Calculated properties

According to DFT-LDA, AlBP2 [P-4m2] has a calculated VBM–CBM gap of 0.48 eV.